Simulation summary

compound	space group	case	method	remark	result
Co(100) [Fm-3m] grown on Ni(100) [Fm-3m], fit 2	-	-	r²SCAN+rVV10	-	work of separation 5.70 J/m²; shortest distance across the interface 2.45 angstrom; V_CPD -0.572 eV
KBr(100) [Fm-3m]/YNiBi(110) [F-43m] heterointerface, fit 3	-	-	r²SCAN+rVV10 with HSE06 band edges	-	valence band offset E_v(KBr) − E_v(YNiBi) -4.92 eV; conduction band offset E_c(KBr) − E_c(YNiBi) 0.379 eV
P63/mmc Ru(0001) on R-3c Al2O3(0001)	-	-	r²SCAN+rVV10	-	shortest distance across the interface 2.38 angstrom; interface dipole potential 1.93 eV
BaNb2O6(021) [C2221]/Si3Ge(110) [P-4m2] [diamond structure (100)] heterointerface	-	-	r²SCAN+rVV10 with HSE06 band edges	-	valence band offset E_v(BaNb2O6) − E_v(Si3Ge) -3.84 eV; conduction band offset E_c(BaNb2O6) − E_c(Si3Ge) -0.322 eV
SiO2(01-11) [P3221]/ScAlN2(110) [Pmc21] [wurtzite (10-10)] heterointerface	-	-	r²SCAN+rVV10 with HSE06 band edges	-	valence band offset E_v(SiO2) − E_v(ScAlN2) -3.34 eV; conduction band offset E_c(SiO2) − E_c(ScAlN2) 0.312 eV
LaInO3(110) [Pnma] grown on AlGa3N4(010) [Cm] [wurtzite (11-20)]	-	-	r²SCAN+rVV10	-	work of separation 2.15 J/m²; shortest distance across the interface 1.76 angstrom; interface dipole potential -1.59 eV
T2-Ta5SiB2	I4/mcm	(001) surface, another cut	r²SCAN	-	E_surf 3.03 J/m²
monolayer MoTe2 on 1T-TaS2	-	-	r²SCAN+rVV10 with HSE06 band edges	this method failed a lab check: a barrier's change between two contacts, against spectra	electron barrier height 1.16 eV; hole barrier height 0.218 eV